Calculated properties

ωB97X-D3(BJ) gives gaseous BBr3(SMe2)⁺ (doublet, in loosely held pieces, cation of: tribromo(dimethyl sulfide)boron) (remark: DFT may falsely share the charge between the ion's pieces) a charge on the B atom from Hirshfeld population analysis (HPA) of 0.11 e, a least positive Hirshfeld charge at a single Br center of 0.03 e, a highest q_Hirshfeld among the Br atoms of 0.08 e, a Hirshfeld ρs(B) of 0.01, a minimum Hirshfeld spin population on any Br atom of 0.00 and a maximum Hirshfeld net spin (α − β) at any one bromine centre of 0.20.

r²SCAN gives a Zn atom (bonded to 4 O; 2.96 Å from the defect) at interstitial H (charge +1; as a hydroxyl; nearest metals Zn at 2.5 Å, In at 2.5 Å, Ga at 2.6 Å, Zn at 2.7 Å and Zn at 3.0 Å) in amorphous InGaZnO_x (In/Ga/Zn molar ratio 5/1/6) (remark: such values missed their lab check; a learned potential made the glass; includes a lasting rearrangement of the glass) an electric quadrupole interaction constant C_Q(⁶⁷Zn) of 21.1 MHz and an EFG tensor asymmetry of 0.57.

RPBE//r2SCAN+rVV10 gives the reaction SiH3* → SiH2* + H* (decomposition of an adsorbed fragment; the group's H moves to a surface Si atom that is three or more bonds from its site, and its Si atom bonds to a surface Ge atom that is two bonds from its site) at the two atoms of one dimer (Si-SiH3 and Si-H) on otherwise clean Si(001) 2×1 surface with one Ge atom in the nearest equivalent outermost-layer site not bonded to the site (A = 2.36 nm² per surface cell) (remark: not checked against measurements) a reaction energy (ΔE_rxn) of 0.03 eV and a reaction energy for forming the product at the most favorable site found of -0.71 eV.

PBEsol on r2SCAN geometries gives an extra Cu atom in amorphous SiO2 of ordinary density, built by bond switching (charge -1, Fermi level at mid-gap, mean over cells' lowest sites) (remark: not checked against measurements; the glass is a bond-switching model) a solution energy referenced to bulk Cu of 4.23 eV and a formation energy with μ_Cu set to the energy of an isolated Cu atom of 0.16 eV.

HISS predicts that N on O's site in monoclinic HfO2 (P21/c) (on the O site with 3 Hf neighbours at a mean 2.08 Å, net spin 1 μB at charge +2 and 0 μB at charge +1, in a metastable form at charge +1) (remark: it has rearranged away from the named sites; one charge is never the lowest (negative U)) has a mass-weighted lattice relaxation ΔQ between the +2 and +1 charge states of 4.59 amu^½ Å and a maximum atomic displacement between charge states +2 and +1 of 0.41 Å.

r²SCAN predicts that an O atom (bonded to 1 In and 2 Zn at 1.86 to 2.12 Å) in reduced-density amorphous InGaZnO4 (ρ = 4.75 g cm⁻³) (quenched, defect-free, sample ID 1) (remark: such values missed their lab check; a learned potential made the glass) has a ¹⁷O QCC (C_Q) of 5.87 MHz and an EFG tensor asymmetry of 0.11.

r2SCAN+rVV10//rev-vdW-DF2 predicts that Cl adsorbed on the Si-terminated (112) surface of tetragonal MoSi2 with 9.7 preadsorbed O atoms per nm² (in-plane cell area 1.24 nm²) (remark: the same calculation in rev-vdW-DF2 missed its lab check on clean surfaces; the surface itself rearranges; the layer rearranges into a lower form than its reference; the layer has a lower arrangement that the search missed; the search may have missed a lower arrangement of the layer; may include a further rebuilding of the surface) has an E_ads (negative if bound) of -3.76 eV and a change in adsorption energy relative to the clean surface (positive = weaker binding) of 0.12 eV.

harmonic transition-state theory on r2SCAN+rVV10//rev-vdW-DF2 gives AlHF2* → AlHF* + F* on the Al-terminated Al3Ta(110) surface (remark: the same calculation in rev-vdW-DF2 missed its lab check on barriers) a lg(k_fwd/s⁻¹) at 200 °C of 4.8, a lg(k_fwd/s⁻¹) at 300 °C of 6.3, a lg(k_fwd/s⁻¹) at 400 °C of 7.3, a log10 of the reverse rate constant in s⁻¹ at 300 °C, per site at unit coverages of 13.0 and a log10 of the probability of reaction per surface impingement from the gas at 300 °C of 0.0.

LDA on r2SCAN+rVV10 geometries predicts that a zero-bias (short-circuit) FE-ZrO2(001) (Pca2_1) capacitor with two NiO2-terminated LaNiO3(001) contacts (8 cation planes thick, cubic perovskite LaNiO3 strained to fit the film, abrupt single-domain model, polarization counted from cubic fluorite) (remark: the same calculation in HSE06 missed its lab check; the electrode is strained by up to 5.7%; an electrode reconstructed; carriers spilled into the film in r2SCAN+rVV10, so barriers and fields reflect a pinned band edge, not the interface) has an EC − EF at the interface that the polarisation points away from of 3.77 eV, a conduction-band offset from the electrode Fermi level (P toward the interface) of 3.57 eV, a hole Schottky barrier height with polarization pointing away from the interface of 0.04 eV and a hole SBH at the interface on the head side of the polarization vector of 0.25 eV.

HSE06 predicts that V_O + 2 H near the a-HfO2/a-InGa3Zn2O8 interface (d_int = 2.5 Å (in a-InGa3Zn2O8, from interface #1)) (remark: one site in one model; includes a wider rearrangement of the stack; a lower structure may be missing; the passivant doesn't stay bonded at the defect; not checked against measurements) has a binding energy against dissociation into 2 free H atoms (positive = bound), at EF = EV of amorphous InGa3Zn2O8 of 11.46 eV and an E_bind(2 H) referenced to free atoms, positive for binding, at EF = midgap of a-InGa3Zn2O8 of 8.60 eV.

HSE06 gives manganese in an interstitial position (Mn_i) in c-Si (minimum-energy configuration at every charge state) a ΔEf (q = +1, EF = E_VBM) at a hydrostatic volume change ΔV/V0 = -1.5% of 68 meV, a ΔEf (q = +1, EF = E_VBM) at a hydrostatic volume change ΔV/V0 = +1.5% of -65 meV, a change in defect formation energy at -2% biaxial strain in the (001) plane, most favorable orientation, charge state +1, Fermi level at the VBM of 183 meV, a change in defect formation energy at +2% biaxial strain in the (001) plane, most favorable orientation, charge state +1, Fermi level at the VBM of 23 meV, a strain-induced shift in formation energy for the lowest-energy defect orientation, uniaxial stress along [110], -1% strain, q = +1, EF = E_VBM of 93 meV and a strain-induced shift in formation energy for the lowest-energy defect orientation, uniaxial stress along [110], +1% strain, q = +1, EF = E_VBM of 8 meV.

scalar-relativistic r2SCAN gives an isolated system of one neutral calcium atom and one neutral copper atom (head-on approach along the lowest potential curve found, at the stated c.m. energy) (remark: not checked against measurements) a minimum approach distance at an energy of 1 eV of 1.795 Å, a minimum approach distance at an energy of 3 eV of 1.653 Å, a minimum approach distance at an energy of 10 eV of 1.420 Å, a minimum approach distance at an energy of 30 eV of 1.188 Å, a minimum approach distance at an energy of 100 eV of 0.928 Å and a minimum approach distance at an energy of 300 eV of 0.706 Å.